First-principles data

- reaction Ru(cod)(CO)3(g) + 22 O3(g) → Ru(s) + 8 CO2(g) + 3 CO(g) + 22 O2(g) + 6 H2O(g), cod: 1,5-cyclooctadiene: rev-vdW-DF2 (remark: this method missed its lab check, putting depositions too far uphill) ΔE$_{elec}$ of reaction -71.99 eV, free energy change of the reaction at 200 °C, 1 bar of each gas -83.09 eV, free energy change of the reaction at 300 °C, 1 bar of each gas -85.44 eV, free energy change of the reaction at 400 °C, 1 bar of each gas -87.73 eV